{"compound": "Ru(0001) surface with a 1/4 ML p(2×2) oxygen adlayer in hcp hollow sites", "system": "C atom (bonded to H, O and 2 C) of intact adsorbed AlMe2(OiPr), 0.99 nm⁻² coverage", "method": "r2SCAN ΔSCF on r2SCAN+rVV10 geometries", "remark": "not checked against measurements", "core-level C 1s binding-energy shift (relative to C bonded to H, O and 2 C in gaseous AlMe2(OiPr), after adding the adsorbate-free surface's work function) [eV]": -1.21, "initial-state part of the C 1s shift (relative to C bonded to H, O and 2 C in gaseous AlMe2(OiPr), after adding the adsorbate-free surface's work function) [eV]": 0.90, "final-state (screening) part of the C 1s shift (relative to C bonded to H, O and 2 C in gaseous AlMe2(OiPr), after adding the adsorbate-free surface's work function) [eV]": -2.11}
{"compound": "beta-Si₃N₄", "system": "As interstitial defect, charge state +2, 1 unpaired electron, free-carrier scattering neglected, defect concentration 1×10²⁰ cm⁻³, directionally averaged", "method": "r2SCAN + T-matrix and Boltzmann transport", "remark": "this method missed its lab check on dopants that give free carriers; the defect's scattering is probably a little low; leaves out scattering by the defect's spin or reorientation; this method makes the pure crystal's conductivity far too high; rough, as an atom is too loosely held to be harmonic", "LTC at 300 K with the defect modelled as massless and altering only the interatomic force constants [W/mK]": 125}
{"compound": "bare W(110)", "system": "C atom (bonded to 3 H and Si; one of 3 alike) of intact adsorbed SiMe3(NMe2), coverage 0.88 per nm²", "method": "r2SCAN on r2SCAN+rVV10 geometries", "remark": "the hole is probably overscreened in this small cell; a charge-transfer final state, so the main line may lie higher", "final-state partial charge on C from Bader analysis, including the charge of the core hole [e]": -1.42, "ΔN_Bader of the adsorbate (core-hole state minus ground state, overestimates charge transfer)": 0.55}
{"compound": "orthorhombic Hf₀.₅Zr₀.₅O₂ sandwiched between two TiN(111) electrodes with 5.6 extra O/nm²", "system": "N atom (bonded to 4 Ti at 1.85 to 2.43 Å; 2.2 Å from the defect's centre; 0.4 Å into the electrode from the electrode's outer plane that the polarization points towards) at interstitial O (2.6 Å into the electrode from the electrode's outer plane that the polarization points towards) in a stack", "method": "LAK ΔSCF on r2SCAN geometries", "remark": "atoms' shifts narrowly missed their lab check; one small model of the interface; the oxide has a head-to-head domain wall", "N 1s chemical shift relative to the same atom in the absence of the defect [eV]": -1.40}
{"compound": "free pair of neutral niobium and hafnium atoms", "system": "lowest electronic state found, relative to the separated-atom limit", "method": "scalar-relativistic MP2", "remark": "not checked against measurements; lacks spin-orbit coupling, which matters here", "interaction energy at a separation of 1.2 Å [eV]": 76.57, "interaction energy at a separation of 1.3 Å [eV]": 45.48, "interaction energy at a separation of 2 Å [eV]": -4.035, "interaction energy at a separation of 2.2 Å [eV]": -2.865}
{"compound": "BFBr + Br⁺ + 2e⁻ channel in the electron ionization of gas-phase BFBr₂", "method": "CCSD(T)//ωB97X-D3(BJ)", "remark": "not checked against measurements", "thermodynamic energy threshold E_thr at 0 K [eV]": 15.94}
{"compound": "bare Co(0001)", "system": "ordered monolayer of the sulfonic acid C12H26O3S (R-SO3H → RSO3* + ½ H2, R = dodecyl), 4.76 molecules per nm², 1 per cell", "method": "rev-vdW-DF2", "remark": "not checked against measurements; uncertain by about 0.2 μB", "adsorbate-induced shift in the spin moment of the FM slab [μB per molecule]": 0.0}
{"compound": "SiHCH₂CHCH₂ on Si-terminated RhSi(011) (MnP prototype, axes b < a < c)", "method": "optB88-vdW//rev-vdW-DF2", "remark": "the same calculation in rev-vdW-DF2 missed its lab check", "formation energy referenced to gas-phase CH₄, SiH₄ and H₂ [eV]": 1.29}
{"compound": "dissociative electron attachment to gas-phase TiClI yielding TiI⁻ + Cl", "method": "r2SCAN-D4//ωB97X-D3(BJ)", "remark": "not checked against measurements", "thermodynamic energy threshold E_thr at 0 K [eV]": 3.96}
{"compound": "the gas-phase dissociative electron attachment e⁻ + SbO(OH) → SbO⁻ + OH", "method": "CCSD(T)//ωB97X-D3(BJ)", "remark": "not checked against measurements", "thermodynamic energy threshold E_thr at 0 K [eV]": 2.23}
{"compound": "gas-phase dissociation SnHEt3 → SnHEt2 + C2H5", "method": "ωB97M-V//ωB97X-D3(BJ)", "remark": "not checked against measurements", "0 K bond dissociation energy [eV]": 2.75}
{"compound": "gas-phase dissociation MoCl4(NEt2) → MoCl4 + NEt2", "method": "r2SCAN-D4//ωB97X-D3(BJ)", "remark": "not checked against measurements", "0 K bond dissociation energy [eV]": 1.81}
{"compound": "Ta-terminated rock-salt TaN(111) / bcc Mo(110) junction", "system": "layers listed bottom to top, 5:6 commensurate supercell, up to 0.7% strain, close-packed directions misaligned by 19° between successive crystals", "method": "r2SCAN + Landauer transport", "remark": "this method missed its lab check on sharp joins of pure metals; an idealized interface", "area-specific resistance [fΩ m²]": 1.43, "mean electron reflectivity (incidence from the lower TaN) [%]": 72.5, "average probability that an electron coming from the upper Mo is reflected [%]": 60.2, "area-normalized Landauer conductance [×10¹⁵ S/m²]": 0.4629}
{"compound": "bare TiN(100) surface", "system": "reaction Ru(EtCp)(dmpd) → Ru(EtCp)* + dmpd* (Ru(EtCp)(dmpd) = (2,4-dimethylpentadienyl)(ethylcyclopentadienyl)ruthenium) at a full inhibitor layer of ethanol (bound by EtOH → C2H5O* + ½ H2; 6.7 per nm²), less one molecule per cell,, lateral cell area: 1.78 nm²", "method": "rev-vdW-DF2//r2SCAN+rVV10", "remark": "not checked against measurements; from a constrained structure, not a true saddle", "TS energy relative to separated reactants [eV]": 6.00, "activation barrier relative to the adsorbed state [eV]": 6.61, "ΔETS, inhibited minus uninhibited surface, each at its best site [eV]": 5.63}
{"compound": "an isolated pair of neutral B and P atoms", "system": "lowest electronic state found, relative to the separate atoms", "method": "scalar-relativistic Hartree-Fock", "remark": "not checked against measurements", "interaction energy at a separation of 0.07 Å [eV]": 9757.2, "interaction energy at a separation of 0.1 Å [eV]": 5801.8, "interaction energy at a separation of 0.125 Å [eV]": 4081.9, "interaction energy at a separation of 0.15 Å [eV]": 3022.4, "interaction energy at a separation of 0.2 Å [eV]": 1844.2, "interaction energy at a separation of 0.25 Å [eV]": 1224.2}
{"compound": "gaseous TiF2(OH)", "system": "name: difluoro(hydroxo)titanium", "method": "ωB97M-V//ωB97X-D3(BJ)", "remark": "not checked against measurements", "vertical ionization energy [eV]": 9.09, "first adiabatic ionization energy [eV]": 8.72, "vertical electron affinity (VEA) [eV]": 0.52, "electron affinity (adiabatic) [eV]": 0.70, "anion vertical detachment energy [eV]": 1.08}